When TlHfS$_2$F [P2$_1$/m, monoclinic] is calculated with DD-RSH-CAM, the theoretical largest eigenvalue gap in the neighborhood of the Fermi level is 2.604 eV and the theoretical HOMO-LUMO gap is 2.604 eV.
When Ca replacing Rb (CaRb) (next to 3 Cu, 4 K, 4 Rb and 3 Sb) in Rb$_3$K$_2$CuSb$_2$ (rubidium potassium copper antimonide) [R-3m, rhombohedral] (1 in 12) is calculated with TM (remark: doubtful: it includes the strain energy of another functional's geometry), the substitution energy E$_{sub}$ is 0.56 eV.
We ran CAM-B3LYP on Cr substituting for Ga (site 2 of 2) in beta-Ga2Se3 [Cc] (1 in 12) and found that its theoretical largest eigenvalue gap in the neighborhood of the Fermi level is 4.035 eV, its theoretical HOMO-LUMO gap is 4.035 eV, its M$_{tot}$ per cell is 3 μB and its largest local magnetic moment (spin contribution) is 3.027 μB. When undoped Ga2Se3 (β, Cc) is measured, the band gap is 1.98 eV (300 K, indirect, optical absorption).
We ran PET-MAD-S 1.6 (machine-learned potential) on MgPb$_2$S$_3$ (magnesium lead sulfide) [P-3m1, trigonal] and found that its formation energy is -0.99 eV/atom.